{"compound": "gas-phase reaction [YMe3]2 → 2 YMe3", "method": "a collision-limit estimate on ωB97M-V//PBE0-D3(BJ)", "remark": "not checked against measurements", "log10 of the upper limit to the high-pressure-limit rate constant (s⁻¹) at 200 °C": -4.1, "log10 of the upper limit to the high-pressure-limit rate constant (s⁻¹) at 300 °C": 0.1, "log10 of the upper limit to the high-pressure-limit rate constant (s⁻¹) at 400 °C": 3.0}
{"compound": "H-terminated Si(100)-(2×1) (one H per dimer atom)", "system": "etch step H2O2(g) → H2O (near the surface, with no covalent bond to it) + O (on the site's neighbour Si and a further Si), with the surface's Si-Si and As-Si parted (the first reaction of H2O2 near the Si-Si back bond of (*Si)2(*SiH)SiH; doped with As; As in place of a subsurface Si, two bonds from the site), lateral cell size: 1.18 nm²", "method": "r²SCAN+rVV10", "remark": "this method missed its lab check on barriers; a state is metallic, and so sensitive to the k-mesh; another bond may react more easily; for very heavy doping, and the dopant's effect is uncertain by about 0.1 eV", "activation barrier relative to the adsorbed reactants [eV]": 0.22, "TS energy relative to isolated reactants [eV]": -0.13, "energy barrier for the reverse reaction [eV]": 3.97, "largest energy rise from any state to a later one on the reaction profile (overall barrier) [eV]": 0.22}